When the reaction O-H* + O-GeCl3* → (O)2GeCl2* + HCl (later ligand exchange; following O-H* + GeCl4 → O-GeCl3* + HCl; the grafted Ge is bonded to one O of the surface) on OH-covered a-SiO₂ with 4.1 OH nm⁻² (1.45 nm² simulation cell) is calculated with ωB97M-V//r²SCAN+rVV10 with a CCSD(T) cluster correction (remark: r2SCAN+rVV10 missed its lab check on barriers; a higher saddle may lie on the way; one patch of a glass that a learned potential made), the barrier height is 1.45 eV and the backward barrier from the adsorbed products is 1.09 eV.
We ran r²SCAN+rVV10 on the etch step *In + *AsH2 + HF(g) → *In-F + AsH3(g) (HF turning AsH2 into AsH3; once the site has reacted with 2 HF) on bare (110)-oriented InAs substrate (lateral cell size: 1.57 nm²) (remark: not checked against measurements; a higher saddle may lie on the way; the saddle covers only a later part of the step) and found that its reaction barrier measured from the adsorbed initial state is 0.23 eV, its transition-state energy relative to the separated reactants is -0.43 eV and its overall activation barrier including desorption (largest uphill energy difference from any state to a later one) is 1.18 eV.
We ran RPBE//r²SCAN+rVV10 on the etch step CHF3(g) → CHF2 (on 3 Re) + F (on 1 Re) (CHF3 breaking its C-F bond) on bare Re(0001) (1.05 nm² cell) (remark: not checked against measurements; a lower path may exist) and found that its reaction barrier with respect to the adsorbed reactant is 1.43 eV, its transition-state energy relative to the separated reactants is 1.63 eV, its reverse activation barrier, E_a,rev is 1.35 eV and its E_a,overall (largest rise from any state to a later one) is 1.63 eV.
When the reaction GeH3SiH3(g) → GeH3* + SiH3* (dissociative adsorption) at neighbouring atoms of two dimers in one row (bare Si and bare Si) on otherwise hydrogen-terminated Si(001) 2x1 surface (2.36 nm² simulation cell) is calculated with RPBE//r²SCAN+rVV10 (remark: r2SCAN+rVV10 missed its lab check on barriers), the activation energy with respect to the adsorbed reactant is 0.35 eV, the transition-state energy relative to the separated reactants is 0.47 eV and the E_a,overall (largest energy increase from any state to a later one) is 0.47 eV.
When the reaction Zn(CH3)2(g) → ZnCH3* + CH3* (dissociative adsorption; ZnCH3 goes to the P atom and CH3 to the In atom) at two top atoms that face each other across a trough (bare In and bare P) on clean (110) face of InP (1.47 nm² simulation cell) is calculated with r²SCAN+rVV10 (remark: this method missed its lab check on barriers), the activation energy with respect to the adsorbed reactant is 0.22 eV, the transition-state energy relative to the separated reactants is -0.77 eV, the barrier for the reverse reaction is 0.14 eV and the E_a,overall (largest energy increase from any state to a later one) is 0.22 eV.
We ran rev-vdW-DF2//r²SCAN+rVV10 on the etch step *TiCl + HCl(g) → *TiCl-Cl + H (on 1 O) (HCl splitting its H-Cl bond; once the site has reacted with 1 HCl) on clean anatase TiO₂ (001) slab (in-plane supercell area: 1.28 nm2) (remark: not checked against measurements; a barrierless path may exist; a higher saddle may lie on the way; the saddle covers only a later part of the step; the surface is metastable, as it has a lower form) and found that its reaction barrier with respect to the adsorbed reactant is 0.37 eV, its transition-state energy relative to the separated reactants is 0.09 eV and its E_a,overall (largest rise from any state to a later one) is 0.37 eV.
We ran HSE06-D3(BJ)//r²SCAN+rVV10 on the ligand transfer F* + HCOOH → HCOO* + HF, which hands HCOO to a top Li atom (originally bonded to 5 F) on LiF(100) slab (in-plane supercell area: 1.18 nm2) (remark: r2SCAN+rVV10 missed its lab check on barriers; a lower path may exist; no saddle was found; the ligand ends on another atom) and found that its reaction barrier with respect to the adsorbed reactant is 1.16 eV.
We ran rev-vdW-DF2//r²SCAN+rVV10 on the reaction AsH2C(CH3)3(g) + Cl* → AsHC(CH3)3* + HCl(g) (exchange with a surface group; the molecule's H atom bonds to the surface group's Cl atom, and the rest of the molecule stays on the surface) at a surface Ga atom on otherwise clean GaSb(110) surface (H on an adjacent Sb, 1.58 nm² surface cell) (remark: not checked against measurements) and found that its activation energy with respect to the adsorbed reactant is 1.06 eV, its transition-state energy relative to the separated reactants is 0.09 eV, its backward barrier from the adsorbed products is 0.12 eV and its overall barrier height, largest energy difference between any state and a later, higher one, counting desorption is 1.38 eV.
When the reaction O-H* + SiBr4 → O-SiBr3* + HBr (first ligand exchange) on hydroxylated α-Al₂O₃(0001), with 15.3 bridging OH per nm² (computational cell spanning 1.37 nm^2) is calculated with r²SCAN+rVV10 (remark: this method missed its lab check on barriers), the ΔE‡ relative to the adsorbed reactants is 1.01 eV, the transition-state energy relative to the separated reactants is 0.49 eV and the largest energy rise from any state to any later state along the reaction coordinate, including product desorption is 1.01 eV.
When the reaction NH3(g) + CH3* → NH2* + CH4(g) (exchange with a surface group; the molecule's H atom bonds to the surface group's C atom, and the rest of the molecule stays on the surface) at a surface In atom next to N on otherwise clean GaN(10-10) (a neighbouring N bears H, 1.32 nm² cell) is calculated with ωB97M-V//r²SCAN+rVV10 (remark: not checked against measurements), the activation energy with respect to the adsorbed reactant is 1.76 eV, the transition-state energy relative to the separated reactants is 0.15 eV and the backward barrier from the adsorbed products is 1.04 eV.
We ran RPBE//r²SCAN+rVV10 on the reaction SiH2(NEt2)2 → SiH2(NEt2)* + NEt2* (dissociative adsorption) on bare wurtzite ZnO(10-10) (1.34 nm² cell) (remark: r2SCAN+rVV10 missed its lab check on barriers; a higher saddle may lie on the way; crowded by its periodic images; the saddle may be that of another motion) and found that its activation energy with respect to the adsorbed reactant is 0.21 eV, its transition-state energy relative to the separated reactants is -0.01 eV and its barrier for the reverse reaction is 0.03 eV.
We ran r²SCAN+rVV10 on the etch step *NbOF + *F → NbOF2(g) (the Nb is an adatom, and takes F from the terrace) on Nb(110) with 7.3×10¹⁴ F/cm² on its terrace (in-plane supercell area: 1.23 nm2) (remark: not checked against measurements; a higher saddle may lie on the way; a structure isn't fully relaxed; its electronic state is in doubt) and found that its activation energy barrier is 0.59 eV and its backward barrier from the adsorbed product state is 0.23 eV.
When the ligand transfer F* + AlH(CH3)2 → H* + AlF(CH3)2, which hands H to a top Zr atom (originally bonded to 5 F and 3 O) on fluorinated monoclinic ZrO2(-111), with 18.0 F per nm² (1.33 nm² cell) is calculated with ωB97M-V//r²SCAN+rVV10 (remark: r2SCAN+rVV10 missed its lab check on barriers; a higher saddle may lie on the way; a lower path may exist; the saddle may be that of another motion; the starting site has a lower form; the surface is metastable, as it has a lower form), the reaction barrier with respect to the adsorbed reactant is 0.81 eV, the transition-state energy relative to the separated reactants is -0.89 eV and the backward barrier from the adsorbed product state is 0.23 eV.
When the reaction N2H4(g) → NH2* + NH2* (dissociative adsorption; NH2 goes to the In adatom and NH2 to the N rest atom) at an adatom and the nearest rest atom (bare In and bare N) on clean InN(000-1)-(2×2) with In adatoms (1.30 nm² simulation cell) is calculated with RPBE//r²SCAN+rVV10 (remark: r2SCAN+rVV10 missed its lab check on barriers), the activation energy with respect to the adsorbed reactant is 1.23 eV, the transition-state energy relative to the separated reactants is 0.49 eV and the barrier for the reverse reaction is 2.24 eV.
When the etch step (*Ge)3GeBr + HF(g) → (*Ge)2GeBrF + *GeH (HF breaking the Ge-Ge back bond) on Ge(111), with one Br on each top Ge atom (1.25 nm² cell) is calculated with HSE06-D3(BJ)//r²SCAN+rVV10 (remark: r2SCAN+rVV10 missed its lab check on barriers; a higher saddle may lie on the way; other bonds change too), the reaction barrier measured from the adsorbed initial state is 2.98 eV, the transition-state energy relative to the separated reactants is 2.80 eV and the overall activation barrier ΔE‡ (largest uphill difference between any state and a subsequent one) is 2.98 eV.
When the reaction O-AlMeCl* + H2O → O-AlCl(OH)* + CH4 (co-reactant's ligand exchange; following O-H* + AlMe2Cl → O-AlMeCl* + CH4; the grafted Al is bonded to one O and one OH of the surface) on hydroxylated m-HfO₂(-111) (2.3 terminal OH nm⁻², 2.3 bridging OH nm⁻²) (1.31 nm² simulation cell) is calculated with HSE06-D3(BJ)//r²SCAN+rVV10 (remark: r2SCAN+rVV10 missed its lab check on barriers; a higher saddle may lie on the way; a lower path may exist; the barrier may be largely the molecule's release from another site), the activation energy with respect to the adsorbed reactant is 1.82 eV, the transition-state energy relative to the separated reactants is 0.46 eV and the backward barrier from the adsorbed products is 2.10 eV.
When the etch step ClF3(g) → ClF (on 1 Si) + 2 F (each on 1 Si) (ClF3 breaking its Cl-F bond) on clean β-Si₃N₄(0001) surface (lateral cell size: 1.50 nm²) is calculated with r²SCAN+rVV10 (remark: not checked against measurements; no saddle was found; the surface is metastable, as it has a lower form), the ΔE‡ relative to the initial state of the path is 0.00 eV.
When the etch step (*As)(*Br)GaBr2 → the surface without it + GaBr3(g) (GaBr3 leaving; once the site has reacted with 3 Br2) on bare (110)-oriented GaAs substrate (lateral cell size: 1.35 nm²) is calculated with RPBE//r²SCAN+rVV10 (remark: not checked against measurements; no saddle was found), the ΔE‡ is 0.00 eV.
When the etch step F2(g) → F (on a further Si) + F (on the site's own Si), with the surface's Ge-Si and Si-Ge parted (the first reaction of F2 near the Si-Si back bond of (*Ge)(*Si)SiF2; once the site has reacted with 1 F2) on (100) surface of Si₀.₅Ge₀.₅ in the 2×1 reconstruction with one F at each end of every dimer (at a site with one Si that starts bonded to F at 1.59, F at 1.59, Si at 2.34 and Ge at 2.38 Å, 1.22 nm² cell) is calculated with rev-vdW-DF2//r²SCAN+rVV10 (remark: r2SCAN+rVV10 missed its lab check on barriers; another bond may react more easily; one random arrangement of the alloy; the saddle may be that of another motion), the reaction barrier measured from the adsorbed initial state is 0.03 eV, the transition-state energy relative to the separated reactants is -0.10 eV, the reverse activation barrier is 6.83 eV and the overall activation barrier ΔE‡ (largest uphill difference between any state and a subsequent one) is 0.03 eV.
We ran r²SCAN+rVV10 on the ligand transfer F* + SiCl3(CH3) → Cl* + SiFCl2(CH3), which hands Cl to the added Zr atom (originally bonded to 6 F) on β-ZrF₄(100) with one added ZrF₄ unit (in-plane supercell area: 1.54 nm2) (remark: this method missed its lab check on barriers) and found that its reaction barrier with respect to the adsorbed reactant is 0.61 eV, its transition-state energy relative to the separated reactants is 0.06 eV, its backward barrier from the adsorbed product state is 0.88 eV and its maximum energy climb along the path through desorption, from any state to a later one is 0.76 eV.
When the reaction F* + H* → HF(g) (recombinative desorption) at the two atoms of one dimer (Ge-F and Sn-H) on otherwise hydrogen-terminated Ge(001) 2x1 surface (2.56 nm² simulation cell) is calculated with RPBE//r²SCAN+rVV10 (remark: r2SCAN+rVV10 missed its lab check on barriers), the barrier height is 1.53 eV and the backward barrier from the adsorbed products is 0.74 eV.
When the ligand transfer Cl* + H(Me2amd) → Me2amd* + HCl (Me2amd = N,N'-dimethylacetamidinate), which hands Me2amd to a top Ga atom (originally bonded to 3 N and 2 Cl) on GaN(0001) with Cl:Ga(top) = 3:4 (in-plane supercell area: 1.05 nm2) is calculated with RPBE//r²SCAN+rVV10 (remark: r2SCAN+rVV10 missed its lab check on barriers; a higher saddle may lie on the way; a lower path may exist; the polar slab has an unscreened field; the saddle may be that of another motion), the reaction barrier with respect to the adsorbed reactant is 3.46 eV, the transition-state energy relative to the separated reactants is 3.69 eV and the E_TS − E_intermediate for the reverse step is 0.37 eV.
We ran r²SCAN+rVV10 on the ligand transfer F* + Si(CH3)4 → CH3* + SiF(CH3)3, which hands CH3 to a top Hf atom (originally bonded to 6 F) on HfF4(-111) (1.78 nm² cell) (remark: this method missed its lab check on barriers) and found that its reaction barrier with respect to the adsorbed reactant is 1.37 eV, its transition-state energy relative to the separated reactants is 0.87 eV, its backward barrier from the adsorbed product state is 0.85 eV and its maximum energy climb along the path through desorption, from any state to a later one is 1.37 eV.
When the etch step *AlF2 + *N + HF(g) + H2O(g) → *AlF2-F + *N-H + H2O(g) (HF splitting its H-F bond over AlF2 and N, with H2O as the proton's relay) on AlN(0001), with three F for every four top Al atoms (1.00 nm² cell) is calculated with rev-vdW-DF2//r²SCAN+rVV10 (remark: not checked against measurements; a barrierless path may exist; a higher saddle may lie on the way; a lower path may exist; the polar slab has an unscreened field; the saddle covers only a later part of the step), the reaction barrier measured from the adsorbed initial state is 2.35 eV and the transition-state energy relative to the separated reactants is -1.34 eV.